Compound, Symmetry, Theory, Electron effective mass [m_e]
K2SrCd2S4, "C2/m, #12", r2SCAN+rVV10, 0.32
MgCdO2, Pmmn, r2SCAN meta-GGA, 0.27
Ag2NiVS4, "P-42m, #111", r2SCAN meta-GGA, 6.60
K4Ru2OCl10, "I4/mmm, #139", r2SCAN+rVV10, 18.00